Calculated properties

With OFR2, we obtain for RuCrSb2 [Pmc21] (spins up-up-down-down) a net magnetization of 0.00 Bohr magnetons per atom. With PBEsol, we obtain for rhombohedral Ag₃AsSe₃ [R3c] (+1.5% biaxial strain in the (0001) plane, other dimensions held) a hole effective mass m_h* harmonically averaged over directions of 0.394 m_e, a strain-induced change in total energy of 2.498 meV per atom and an avg. in-plane stress (+ = tension) of 1.234 GPa. With PET-OMAD-S (machine-learned potential), we obtain for monoclinic Zn₄Ni₂ScY₅ [C2/m] (+2% biaxial strain in the (001) plane) an average volume per atom of 20.6 Å^3/atom. With PET-MAD-S 1.6+D3(BJ) (machine-learned potential), we obtain for orthorhombic CH₃BrClF [Pnma] a ΔH_f of -0.42 eV/atom. Calculations on rhombohedral COS [R3m] with optB88-vdW yield a lowest ω_opt(Γ) (< 0 if imaginary) of 83.36 1/cm. Calculations on tetragonal BiLu₂O₂ [I4/mmm] with r²SCAN yield a N(E) within ~0.2 eV of E_F of 0.109 states/eV per atom. Calculations on orthorhombic HfLaNO₂ [Pmma] with r²SCAN yield an effective mass of electrons of 0.56 m_e. Calculations on wurtz-stannite Ag2HgGeS4 [Pmn21] with r²SCAN yield an average volume per atom of 23.1 Å^3/atom. Calculations on monoclinic Zn₆SSe₂Te₃ [Pm] (+1.5% biaxial strain in the (001) plane) with PBEsol yield a hole effective mass m_h* harmonically averaged over directions of 0.209 m_e, a strain-induced change in total energy of 3.680 meV per atom and an avg. in-plane stress (+ = tension) of 1.703 GPa. Calculations on rhombohedral Al₂In₃N₄Sb [R3m] with SevenNet-l3i5 (machine-learned potential) yield a compression modulus of 90 GPa. Calculations on alpha-UNa₂O₄ (+1.5% shear strain between [100] and [010]) with mTASK yield a calculated direct band gap of 2.446 eV. Calculations on orthorhombic La₂LiO₃H [Immm] with PBEsol yield a hole effective mass m_h* harmonically averaged over directions of 0.905 m_e. With PET-OMat-S (machine-learned potential), we obtain for HgSnSe [P4/nmm] (remark: doubtful: it relaxed to a cell whose proportions differ from the given one's by over 8%; without LO-TO splitting) an ω_max(Γ) of 158 1/cm. With PBEsol+U, we obtain for cubic MnUBa₂O₆ [Fm3̄m] a maximum local spin moment of 3.647 μB. With r²SCAN, we obtain for Ba3RhC3N3 [P63/m] (at 8 GPa) an effective mass of electrons of 0.72 m_e. Calculations on triclinic C₁₀H₁₂P₂O₄ [P1̄] with HSE06+D3(BJ) yield a calculated direct band gap of 4.852 eV and a hole effective mass m_h* harmonically averaged over directions of 2.223 m_e.